[TM] Pd3AgCu2 intermetallic (P-3m1, trigonal) (remark: doubtful: it includes the strain energy of another functional's geometry): energy of formation = -0.06 eV/atom
[r²SCAN] Ca3Cu2O5 (calcium copper oxide) (Immm, orthorhombic): energy of formation = -2.23 eV/atom
[r²SCAN] Be3Mn4Si3O12Se (P-43n, cubic) (remark: not the ground state): energy of formation = -2.60 eV/atom
[HSE] Al6S2OSe6 (Imm2): energy of formation = -1.23 eV/atom
[HSE] Zr2VCu3 intermetallic (R-3m, rhombohedral): energy of formation = -0.07 eV/atom
[HSE] Pb3SnSSe3 (Cm, monoclinic): energy of formation = -0.54 eV/atom
[r²SCAN] Fe3Pt5Ni2 intermetallic (P2/m, monoclinic): energy of formation = -0.30 eV/atom
[vdW-DF2] SrTaIr intermetallic (P4/nmm, tetragonal) (remark: doubtful: it includes the strain energy of another functional's geometry): energy of formation = -0.56 eV/atom
[MACE-MPA-0+D3(BJ) (machine-learned potential)] Sb2SeTe2 (P-1, triclinic), two-dimensional structure, layer count 1: energy of formation = -0.10 eV/atom
[BEEF-vdW] La3RhNi2Sn3 intermetallic (P-62m, hexagonal) (remark: doubtful: it includes the strain energy of another functional's geometry): energy of formation = -0.72 eV/atom
[r²SCAN+SOC] CaAg2ZnF8 (calcium silver zinc fluoride) (C2/m, monoclinic) (remark: doubtful: it includes the strain energy of another functional's geometry): energy of formation = -2.28 eV/atom
[HSE] PdNi3In6 intermetallic (P3m1, trigonal) (remark: doubtful: it includes the strain energy of another functional's geometry): energy of formation = -0.35 eV/atom
[r²SCAN] CaPdBN (P4/nmm, tetragonal): energy of formation = -1.04 eV/atom
[GGA-PBEsol] Cu2CdGeSe4 (Pmn21): energy of formation = -0.31 eV/atom
[r²SCAN] HfPt3Pd4 intermetallic (Immm, orthorhombic): energy of formation = -0.59 eV/atom
[PET-OMAD-S (machine-learned potential)] Y5PdIn4 intermetallic (P4/mmm, tetragonal): energy of formation = -0.63 eV/atom
[GGA-PBEsol] Cd3Zn2SeTe4 (Imm2, orthorhombic): energy of formation = -0.41 eV/atom
[PET-OMat-S+D3(BJ) (machine-learned potential)] Sb6SeTe8 (C2/m, monoclinic): energy of formation = -0.15 eV/atom
[HSE] HfV6Sn6 intermetallic (P6/mmm, hexagonal) (remark: doubtful: it includes the strain energy of another functional's geometry): energy of formation = -0.27 eV/atom
[N12] Lu3Sc3Al2N (Fmm2): energy of formation = -0.58 eV/atom
[MS2] Sr2SiGeS6 (Fm-3m, cubic): energy of formation = -0.93 eV/atom
[PET-OMat-S (machine-learned potential)] Mg3ZnIn4As4Se4 (R3m): energy of formation = -0.62 eV/atom
[GGA-PBEsol] Ta2MnRu intermetallic (P4/mmm, tetragonal): energy of formation = -0.30 eV/atom
[vdW-DF-cx] HfSnS4 (hafnium tin sulfide) (Pmc2_1, orthorhombic) (remark: doubtful: it includes the strain energy of another functional's geometry): energy of formation = -1.13 eV/atom